When the polar dissociation of an isolated BOI molecule to BI⁺ and O⁻ by electron impact is calculated with r²SCAN-D4//ωB97X-D3(BJ) (remark: not checked against measurements), the thermochemical threshold at 0 K is 16.05 eV.

When the gas-phase dissociative ionization e⁻ + GeMe3(CH2tBu) → GeMe3⁺ + CH2tBu + 2 e⁻ is calculated with PBE0-D3(BJ)//ωB97X-D3(BJ) (remark: not checked against measurements), the thermochemical threshold at 0 K is 9.44 eV.

When the dissociative (e,2e) reaction of gas-phase InH₂(NiPr₂) leading to neutral InH(NiPr₂) and the H⁺ ion is calculated with r²SCAN-D4//ωB97X-D3(BJ) (remark: not checked against measurements), the thermochemical threshold at 0 K is 16.50 eV.

We ran ωB97M-V//ωB97X-D3(BJ) on the gas-phase ion-pair formation e⁻ + PdOCl → PdO⁺ + Cl⁻ + e⁻ (remark: not checked against measurements) and found that its thermochemical threshold at 0 K is 8.17 eV.

We ran r²SCAN-D4//ωB97X-D3(BJ) on the gas-phase dissociative electron attachment e⁻ + ReBr3 → ReBr2⁻ + Br (remark: not checked against measurements) and found that its thermochemical threshold at 0 K is 0.97 eV.

When the gas-phase DEA channel AsH(OH) + e⁻ → AsH + OH⁻ is calculated with CCSD(T)//ωB97X-D3(BJ) (remark: not checked against measurements), the thermochemical threshold at 0 K is 1.45 eV.

When the gas-phase dissociative electron attachment e⁻ + SiMe3Cl → SiMe3⁻ + Cl is calculated with CCSD(T)//ωB97X-D3(BJ) (remark: not checked against measurements), the thermochemical threshold at 0 K is 4.12 eV.

When the gas-phase dissociative ionization e⁻ + AsH2(NHtBu) → AsH2⁺ + NHtBu + 2 e⁻ is calculated with B2GP-PLYP-D3(BJ)//ωB97X-D3(BJ) (remark: not checked against measurements), the thermochemical threshold at 0 K is 11.86 eV.

We ran ωB97M-V//ωB97X-D3(BJ) on the electron-impact fragmentation of Mo(CO)(PH₃) gas into the anion Mo(PH₃)⁻ and the cation CO⁺ (remark: not checked against measurements; a ground state's spin is unsure; the neutral has a lower form) and found that its thermochemical threshold at 0 K is 15.00 eV.

We ran PBE0-D3(BJ)//ωB97X-D3(BJ) on the gas-phase dissociative electron attachment e⁻ + In(vinyl)2 → In(vinyl)⁻ + C2H3 (remark: not checked against measurements) and found that its thermochemical threshold at 0 K is 1.07 eV.

We ran B2GP-PLYP-D3(BJ)//ωB97X-D3(BJ) on the dissociative (e,2e) reaction of gas-phase GeFCl₃ leading to neutral GeFCl₂ and the Cl⁺ ion (remark: not checked against measurements) and found that its thermochemical threshold at 0 K is 16.72 eV.

We ran PBE0-D3(BJ)//ωB97X-D3(BJ) on the gas-phase dissociative ionization e⁻ + Mo(cod)(CO)4 → Mo(cod)(CO)3 + CO⁺ + 2 e⁻ (cod: 1,5-cyclooctadiene) (remark: not checked against measurements) and found that its thermochemical threshold at 0 K is 15.61 eV.

We ran B2GP-PLYP-D3(BJ)//ωB97X-D3(BJ) on the gas-phase dissociative ionization e⁻ + SiF2(OtBu) → SiF(OtBu)⁺ + F + 2 e⁻ (remark: not checked against measurements) and found that its thermochemical threshold at 0 K is 13.48 eV.

When the gas-phase electron–BCl₃ collision process yielding the BCl₂⁺ fragment ion, a neutral Cl atom and 2 free electrons is calculated with B2GP-PLYP-D3(BJ)//ωB97X-D3(BJ) (remark: not checked against measurements), the thermochemical threshold at 0 K is 12.31 eV.

We ran CCSD(T)//ωB97X-D3(BJ) on the reaction YCl₃(AsH₃)(g) + e⁻ → YCl₂(AsH₃)⁻(g) + Cl(g) (remark: not checked against measurements; a ground state's spin is unsure) and found that its thermochemical threshold at 0 K is 4.30 eV.

We ran r²SCAN-D4//ωB97X-D3(BJ) on the gas-phase dissociative ionization e⁻ + SnH3Me → SnH2Me⁺ + H + 2 e⁻ (remark: not checked against measurements) and found that its thermochemical threshold at 0 K is 10.33 eV.

When the gas-phase dissociative ionization e⁻ + PH(tBu) → PH⁺ + tBu + 2 e⁻ is calculated with r²SCAN-D4//ωB97X-D3(BJ) (remark: not checked against measurements), the thermochemical threshold at 0 K is 12.73 eV.

We ran ωB97M-V//ωB97X-D3(BJ) on the dissociative (e,2e) reaction of gas-phase CH₃Br leading to neutral CH₂Br and the H⁺ ion and found that its thermochemical threshold at 0 K is 17.71 eV.

When the gas-phase dissociative ionization e⁻ + ZnMe(NMe2) → Zn(NMe2) + CH3⁺ + 2 e⁻ is calculated with PBE0-D3(BJ)//ωB97X-D3(BJ) (remark: not checked against measurements), the thermochemical threshold at 0 K is 13.13 eV.

We ran PBE0-D3(BJ)//ωB97X-D3(BJ) on the gas-phase dissociative electron attachment e⁻ + GaEt3 → GaEt2 + C2H5⁻ (remark: not checked against measurements) and found that its thermochemical threshold at 0 K is 3.24 eV.

We ran PBE0-D3(BJ)//ωB97X-D3(BJ) on the gas-phase dissociative ionization e⁻ + InCl(NEtMe) → InCl + NEtMe⁺ (rearranged) + 2 e⁻ (remark: not checked against measurements) and found that its thermochemical threshold at 0 K is 5.80 eV.

We ran ωB97M-V//ωB97X-D3(BJ) on the gas-phase dissociative electron attachment e⁻ + SeHPh → SePh + H⁻ (remark: not checked against measurements) and found that its thermochemical threshold at 0 K is 2.24 eV.

We ran B2GP-PLYP-D3(BJ)//ωB97X-D3(BJ) on the gas-phase electron–CH₂SiH₃ collision process yielding the SiH₂CH₂⁺ fragment ion, a neutral H atom and 2 free electrons (parent molecule: silylmethyl radical) (remark: not checked against measurements) and found that its thermochemical threshold at 0 K is 10.95 eV.

When gas-phase negative ion formation via e⁻ + TaF₂Cl₃ → TaFCl₃ + F⁻ is calculated with B2GP-PLYP-D3(BJ)//ωB97X-D3(BJ) (remark: not checked against measurements), the thermochemical threshold at 0 K is 2.27 eV.

We ran PBE0-D3(BJ)//ωB97X-D3(BJ) on the gas-phase ion-pair formation e⁻ + WOCl4(NHMe2) → WOCl4⁻ + HNMe2⁺ + e⁻ (remark: not checked against measurements) and found that its thermochemical threshold at 0 K is 5.50 eV.

When the gas-phase dissociative electron attachment e⁻ + GeMe2(OMe)2 → GeMe2(OMe)⁻ + OCH3 is calculated with B2GP-PLYP-D3(BJ)//ωB97X-D3(BJ) (remark: not checked against measurements), the thermochemical threshold at 0 K is 2.61 eV.

We ran B2GP-PLYP-D3(BJ)//ωB97X-D3(BJ) on the gas-phase dissociative electron attachment e⁻ + SiPhF2 → SiPhF + F⁻ (remark: not checked against measurements) and found that its thermochemical threshold at 0 K is 1.69 eV.

When the gas-phase dissociative ionization e⁻ + CuCp(CNMe) → Cu(CNMe)⁺ + Cp + 2 e⁻ (CNMe: methyl isocyanide) is calculated with PBE0-D3(BJ)//ωB97X-D3(BJ) (remark: not checked against measurements), the thermochemical threshold at 0 K is 9.17 eV.

When gas-phase negative ion formation via e⁻ + GeO(OH) → Ge(OH) + O⁻ is calculated with ωB97M-V//ωB97X-D3(BJ) (remark: not checked against measurements), the thermochemical threshold at 0 K is 2.56 eV.

When the dissociative (e,2e) reaction of gas-phase SeO₂Cl₂ leading to neutral SeOCl₂ and the O⁺ ion is calculated with ωB97M-V//ωB97X-D3(BJ) (remark: not checked against measurements), the thermochemical threshold at 0 K is 15.92 eV.

We ran B2GP-PLYP-D3(BJ)//ωB97X-D3(BJ) on the gas-phase electron–TeO₂Br collision process yielding the TeO₂⁺ fragment ion, a neutral Br atom and 2 free electrons (remark: not checked against measurements) and found that its thermochemical threshold at 0 K is 11.40 eV.

We ran ωB97M-V//ωB97X-D3(BJ) on the gas-phase dissociative electron attachment e⁻ + Co(EtCp) → Co⁻ + EtCp (remark: not checked against measurements; unsure, as CCSD(T) disagrees) and found that its thermochemical threshold at 0 K is 1.95 eV.